Computed values

According to r²SCAN+rVV10, monoclinic Cd2PbCs2Te4 in C2/m, no. 12 has a cell volume per atom of 38.2 A^3/atom.